First-principles data

According to GGA-PBEsol, the (001) face of scandium nitride Sc₂N (I4₁/amd) (9.5 Å film) has a work function of 2.84 eV.
At the HSE12s level, the LaSeO₃F(010) surface (P2₁/m) (3.7 Å film) shows an electron affinity of 2.12 eV.
At the HSE level, a (001) film of Y6Ru5Ag (about 7 Å thick ({110} on the underlying cubic axes), with Os for the outermost Ru) shows a theoretical band gap of 0.00 eV.
At the HSE level, the (001) surface of Mg5In6Ga (Immm) (6.7 Å film) shows a density of states within about 0.2 eV of the Fermi level of 0.540 states/eV per atom.
At the PET-OMat-S (machine-learned potential) level, Fe substituting for Ge in chalcopyrite ZnGeAs2 (I-42d) (1 in 8) shows a substitution energy of 1.31 eV.
At the HSE level, neutral Ge(Sn) (site 4 of 5) in Sn₅Ge₂Si₅ (P3m1) (36-atom cell, from the pure elements) (remark: doubtful: it includes the strain energy of another functional's geometry) shows a formation energy of -0.13 eV.
At the HSE level, neutral V(Au) (next to 5 Au and 7 Cu) in intermetallic Au₅Cu₇ (C2/m) (36-atom cell, Cu-rich) (remark: doubtful: it includes the strain energy of another functional's geometry) shows a formation energy of 0.79 eV.
According to r²SCAN, I(Se) (next to 1 Ag, 2 Ga and 1 Mg) in magnesium silver gallium selenide MgAgGaSe₃ (Cm) (5.56% I) has a lattice constant a of 13.75 Å, a lattice constant b of 4.240 Å, a lattice constant c of 5.955 Å, a mean distance from the doped site to its 4 nearest neighbours of 2.931 Å and a change in volume per atom of 2.717 %.
According to r²SCAN, the (10-10) surface of Y3MnAl3Si2 (P-62m) (17.7 Å film) (remark: not the ground state) has a work function of 2.96 eV.
According to GW (G0W0@r2SCAN), Li2TaNbO6 (Pmm2) has a theoretical widest gap near the Fermi level of 3.622 eV and a theoretical gap between filled and empty levels of 3.622 eV.
At the HSE level, the (010) face of potassium chloride KCl₂ (C2/m) (4.3 Å film) shows a theoretical band gap of 4.30 eV.
At the HSE level, Se(Te) (site 1 of 5) in Cd₄Zn₂STe₅ (Cm) (1 in 15) shows a theoretical widest gap near the Fermi level of 1.519 eV and a theoretical gap between filled and empty levels of 1.519 eV.